Calculated properties

InAs (F-43m) with S on 3.12% of the As sites (5.6×10²⁰ cm⁻³) (periodic array of neutral dopants, at the undoped r2SCAN+rVV10 lattice, no spin-orbit coupling) was studied in LAK on r2SCAN geometries (remark: not checked against measurements; the sampled k-points may miss some valleys), where its Fermi level above the conduction band edge (undoped host with as many electrons in jellium) equals 1.182 eV. GaAs (F-43m) with Te on 3.7% of the As sites (8.1×10²⁰ cm⁻³) (periodic array of neutral dopants, at the undoped r2SCAN lattice, no spin-orbit coupling) was studied in TASK on r2SCAN geometries (remark: not checked against measurements; the sampled k-points may miss some valleys), where its Fermi level above the conduction band edge (undoped host with as many electrons in jellium) equals 0.686 eV. Within HSE06 on r2SCAN geometries, the 4H polytype of SiC (P6₃mc) with bismuth substituted for 6.25% of its silicon atoms (3.0×10²¹ dopants per cm³) (periodic neutral impurity centers of 3m symmetry, pseudo-cubic site with a first shell of 4 C, pristine r2SCAN lattice vectors, non-SOC calculation) (remark: not checked against measurements; another form is close in energy, and other methods may prefer it) is found to have a Fermi level above the conduction band edge (undoped host with as many electrons in jellium) of 0.561 eV. ZnO (hexagonal, P63mc) with 2.78% Sb occupancy on the Zn site (1.2×10²¹ cm⁻³) (periodically repeated neutral impurity with 3m point symmetry, at the pure host's r2SCAN lattice constants, SOC not included) was studied in LAK on r2SCAN geometries (remark: not checked against measurements; another form is close in energy, and other methods may prefer it), where its Fermi level above the conduction band edge equals 0.796 eV. Within r²SCAN, Sb-substituted SiGe (F-43m, 1.56% Sb occupancy on the Si site, 3.7×10²⁰ cm⁻³) (chemically ordered alloy, periodic neutral impurities, r2SCAN lattice of the undoped host, spin-orbit coupling neglected) (remark: not checked against measurements) is found to have a Fermi level above the conduction band edge (undoped host with as many electrons in jellium) of 0.150 eV. 3C-SiC (F-43m) with Sb on 3.12% of the C sites (1.5×10²¹ cm⁻³) (periodic array of neutral dopants, at the undoped r2SCAN lattice, no spin-orbit coupling) was studied in r²SCAN (remark: not checked against measurements), where its Fermi level above the conduction band edge (undoped host with as many electrons in jellium) equals 0.644 eV. Within LAK on r2SCAN geometries, ZnO in the P63mc structure containing 5.9×10²⁰ indium impurities per cubic centimeter on 1.39% of the zinc lattice positions (without spin-orbit coupling, periodic arrangement of neutral dopant atoms, undoped bulk r2SCAN cell dimensions) (remark: not checked against measurements) is found to have a Fermi level above the conduction band edge of 0.818 eV. heavily titanium-doped In2O3 (Ia-3) with 6.25% indium-site substitution (1.9×10²¹ cm⁻³) (neutral dopants periodically arranged on sites of symmetry 2 with 6-fold oxygen coordination, undoped lattice constants from r2SCAN, SOC omitted) was studied in TASK on r2SCAN geometries (remark: not checked against measurements; another form is close in energy, and other methods may prefer it; the band is ill-defined, so it's taken as rigid; dopant states pin the Fermi level, so the carrier count is an estimate), where its Fermi level above the conduction band edge equals 1.422 eV.